CoNi2Pd in Pmm2, -1.2% (010) biaxial strain by PBEsol → lattice parameter a 2.530 Å, unit-cell parameter b 4.132 Å, c 4.376 Å, mass density 10.26 g/cm³, mean nearest-neighbor separation 2.477 Å, minimum distance from Ni to its nearest neighbors 2.448 Å
Fe5Ge2Si in Pbam by PBE → lattice parameter a 4.931 Å, unit-cell parameter b 9.680 Å, c 3.894 Å
Co5Pd3 in P-6m2, ε_[0001] = +1%, uniaxial by PBE → lattice parameter a 2.633 Å, c 17.05 Å, mass density 9.962 g/cm³, mean nearest-neighbor separation 2.533 Å, minimum distance from Co to its nearest neighbors 2.467 Å, distance from cobalt to the furthest atom in its first coordination sphere 2.635 Å
CGeSiSn in Cm, +3% (001) biaxial strain by PBE → lattice parameter a 13.92 Å, unit-cell parameter b 3.917 Å, c 6.476 Å, mass density 4.922 g/cm³, mean nearest-neighbor separation 2.146 Å, minimum distance from Si to its nearest neighbors 1.917 Å